First-principles data

With LAK on r2SCAN geometries, we obtain for an In atom (bonded to 6 O; 3.50 Å from the defect) at interstitial H (charge -1; as H on metal; nearest metals Ga at 1.7 Å, Zn at 1.8 Å, Ga at 2.2 Å, Ga at 2.6 Å and In at 3.5 Å) in amorphous In-Ga-Zn-O (In:Ga:Zn = 1:3:6) (remark: such values missed their lab check, which had only other elements; a learned potential made the glass; usually not the lowest form at this charge) a C_Q(¹¹⁵In) of -298 MHz. Calculations on the gas-phase reaction Sb(SiMe3)3 + HF → Sb(SiMe3)2F + SiHMe3 with PBE0-D3(BJ) (remark: not checked against measurements) yield an enthalpy of reaction at 298 K of 38.9 kJ/mol and a ΔS(298 K, 1 bar) for the reaction of 55 J/(mol K).